| Crystal | Space group | Theory | Result |
|---|---|---|---|
| ordered In0.4Ga0.4Al0.2 | #127 | DFT-r2SCAN | ρ × λ (worst axis) 9.09 ×10⁻¹⁶ Ω m² |
| NbRuSr2O6 | #87 | DFT-r2SCAN | ρ × λ (worst axis) 34.9 ×10⁻¹⁶ Ω m²; transport spin polarisation -100 % |
| PtRh4V5 | #123 | DFT-r2SCAN | ρ × λ (worst axis) 10.7 ×10⁻¹⁶ Ω m² |
| Pd2HfY | #123 | DFT-r2SCAN | ρ × λ (worst axis) 14.3 ×10⁻¹⁶ Ω m² |
| ZnMg5 | #123 | DFT-r2SCAN | ρ × λ (worst axis) 9.21 ×10⁻¹⁶ Ω m² |
| RuScLa | #129 | DFT-r2SCAN | ρ × λ (worst axis) 26.7 ×10⁻¹⁶ Ω m² |
| La2MgNi4Si3 | P-4m2 | DFT-r2SCAN | ρ × λ (worst axis) 30.1 ×10⁻¹⁶ Ω m² |
| Ag3IrSc4 | #123 | DFT-r2SCAN | ρ × λ (worst axis) 11.1 ×10⁻¹⁶ Ω m² |
| Zn4TaTi5 | #123 | DFT-r2SCAN | ρ × λ (worst axis) 81.0 ×10⁻¹⁶ Ω m² |
| SnAl4In3Ba2 | #115 | DFT-r2SCAN | ρ × λ (worst axis) 116 ×10⁻¹⁶ Ω m² |
| Zr4FeAl | P4/mcc | DFT-r2SCAN | ρ × λ (worst axis) 33.8 ×10⁻¹⁶ Ω m² |
| Ag3PdCa | #11 | DFT-r2SCAN | ρ × λ (worst axis) 16.1 ×10⁻¹⁶ Ω m² |